DFT results

When the AgNbO₃/NaSbO₃ heterojunction, pseudomorphic on PbTiO₃(001) is calculated with a dielectric-dependent hybrid with spin–orbit coupling (remark: this method failed a lab check: barrier for electrons), the CBO (second layer relative to the first layer) is -0.653 eV.
We ran r²SCAN+rVV10 with HSE06 band edges on the orthorhombic AlGaN₂(010) [wurtzite (10-10)]/orthorhombic Si₂N₂O(110) heterointerface and found that its VBO (film relative to the substrate) is 0.438 eV and its CBO (film relative to the substrate) is -1.82 eV.
We ran r²SCAN+rVV10 on the hexagonal Ti(0001)/cubic C(111) interface and found that its shortest interfacial contact distance is 2.07 angstrom.
When Zn₄BeSi₂O₈(O₂) (C222₁, orthorhombic) is calculated with TASK, the calculated Eg^dir − Eg (TASK) is 0.00 eV.
When Fm-3m RbF(100) on Cmc21 K2S3(100) is calculated with r²SCAN+rVV10, the interfacial work of separation is 0.128 J/m^2, the shortest interfacial contact distance is 2.93 angstrom and the interfacial dipole shift is -0.571 eV.
When LiZnBe₅BO₈ (P4̄2m, tetragonal) is calculated with r2SCAN, the magnetization M is 0.0 Bohr magnetons per atom.
When the cubic NaCl(100)/cubic Li₂S(110) heterointerface, fit 2 is calculated with r²SCAN+rVV10 with HSE06 band edges, the VBO (film relative to the substrate) is -2.46 eV and the CBO (film relative to the substrate) is -0.0996 eV.
When the rhombohedral PdCoO₂(0001)/hexagonal BaAg₅(112̄1) interface, fit 3 is calculated with r²SCAN+rVV10, the interfacial work of separation is 3.04 J/m^2, the shortest interfacial contact distance is 2.66 angstrom and the work function of the film minus that of the substrate is 1.23 eV.
We ran r²SCAN+rVV10 with HSE06 band edges on P42/mnm ZnF2(100) on F-43m AlAs(110) and found that its VBO (film relative to the substrate) is -5.14 eV and its CBO (film relative to the substrate) is -0.969 eV.
When the cubic TiN(100)/cubic RbBr(100) interface is calculated with r²SCAN+rVV10 (remark: this method failed a lab check: work of separation), the interfacial work of separation is 0.339 J/m^2.
We ran r²SCAN+rVV10 on the monoclinic NbSb₂(001)/orthorhombic AlGaN₂(010) [wurtzite (10-10)] interface, fit 2 and found that its shortest interfacial contact distance is 2.11 angstrom and its interfacial dipole shift is -0.347 eV.
When Mo(110)/TaN-terminated Ta₂N(101̄1) is calculated with r²SCAN+rVV10, the interfacial work of separation is 3.71 J/m^2, the interfacial work of adhesion (bounded above by 2γ of the metal) is 3.71 J/m^2, the equilibrium wetting angle θeq is 84.2 deg and the interface distance d_int is 1.67 angstrom.
When Y3CoNi2Al3 (P-62m) is calculated with r2SCAN (remark: the crystal is unstable), the energy released on reaction with solid magnesium is 0.72 eV per Mg atom.
We ran r2SCAN on RbBeNbO₄ (P31c, trigonal) and found that its calculated density is 3.66 g/cm^3, its E_compound − E_competing phases is 63 meV atom⁻¹ and its atomisation energy per atom is 5.93 eV/atom.
When a Pb(111) contact to ML PdSe₂ is calculated with r²SCAN+rVV10, the unrelaxed work of separation W_sep is 0.474 J/m^2, the vertical distance between the monolayer and the surface is 2.93 angstrom, the WF of the contact is 3.90 eV and the vacuum level (VL) shift due to the added sheet is 0.594 eV.
When the rhombohedral ZnPdF₆(011̄2)/orthorhombic YScO₃(110) heterointerface is calculated with r²SCAN+rVV10 with HSE06 band edges, the VBO (film relative to the substrate) is -2.15 eV and the CBO (film relative to the substrate) is -4.55 eV.
We ran r2SCAN on Ta₂Nb₂P₃S (P6̄m2, hexagonal) and found that its rigidity modulus is 127 GPa and its Young's modulus (Y) is 315 GPa.
We ran r²SCAN+rVV10 on the cubic Ta₃Al₂C(110)/cubic LiI(110) interface and found that its shortest interfacial contact distance is 2.28 angstrom and its interfacial dipole shift is 0.242 eV.
When a cubic Cu(110)/cubic K₂Te(110) stack, fit 3 is calculated with r²SCAN+rVV10 with HSE06 band edges (remark: this method failed a lab check: a barrier's change between two metals on one substrate), the n-type SBH is 0.539 eV and the p-type SBH is 2.24 eV.
When the orthorhombic PtGe₂(101)/tetragonal MgF₂(110) interface is calculated with r²SCAN+rVV10 (remark: this method failed a lab check: work of separation), the interfacial work of separation is 0.463 J/m^2.
We ran r²SCAN+rVV10 with HSE06 band edges on Fm-3m KF(100) on R3m KBrO3(11-20) and found that its VBO (film relative to the substrate) is -1.61 eV and its CBO (film relative to the substrate) is 2.01 eV.
We ran r²SCAN+rVV10 on Mo(110)/TiC(110) and found that its interface distance d_int is 1.49 angstrom.
When the cubic Ag(100)/tetragonal MgSb₂O₆(001) interface, fit 2 is calculated with r²SCAN+rVV10, the shortest interfacial contact distance is 2.32 angstrom and the interfacial dipole shift is -1.62 eV.
We ran r²SCAN+rVV10 on the orthorhombic CuSe₂(101)/cubic PbTiO₃(100) interface and found that its shortest interfacial contact distance is 2.77 angstrom and its interfacial dipole shift is -0.163 eV.
We ran r²SCAN+rVV10 on the tetragonal CuInS₂(110)/tetragonal Si₃Ge(112) [diamond structure (110)] interface and found that its interfacial work of separation is 2.07 J/m^2, its shortest interfacial contact distance is 2.23 angstrom and its interfacial dipole shift is -0.180 eV.
We ran r²SCAN+rVV10 on P42/mnm TiO2(100) on P42/mnm GeO2(100) and found that its interfacial work of separation is 2.74 J/m^2, its shortest interfacial contact distance is 1.89 angstrom and its interfacial dipole shift is -0.967 eV.
We ran r²SCAN+rVV10 on C2/c Li3TaO4(001) on F-43m CuI(100) and found that its interfacial work of separation is 0.541 J/m^2, its shortest interfacial contact distance is 1.91 angstrom and its interfacial dipole shift is -1.03 eV.
When the cubic NaF(100)/cubic BaZrO₃(100) interface is calculated with r²SCAN+rVV10, the interfacial work of separation is 0.729 J/m^2, the shortest interfacial contact distance is 2.23 angstrom and the interfacial dipole shift is -0.761 eV.
We ran HSE06 with r²SCAN's spin-orbit shift on a ZrS₂/ZrSeS heterobilayer and found that its calculated Eg(bottom layer) is 1.38 eV and its calculated Eg(top layer) is 1.98 eV.
When the cubic ZnS(111)B/hexagonal Si₃N₄(0001) interface, fit 2 is calculated with r²SCAN+rVV10, the interfacial work of separation is 2.00 J/m^2, the shortest interfacial contact distance is 1.98 angstrom and the interfacial dipole shift is -0.153 eV.
When the cubic LiF(100)/cubic Si(110) interface, fit 4 is calculated with r²SCAN+rVV10, the interfacial work of separation is 0.225 J/m^2, the shortest interfacial contact distance is 1.72 angstrom and the interfacial dipole shift is -1.87 eV.
We ran r²SCAN+rVV10 on Pnma SrRuO3(100) on F-43m ZnS(110), fit 2 and found that its shortest interfacial contact distance is 2.04 angstrom and its interfacial dipole shift is -0.228 eV.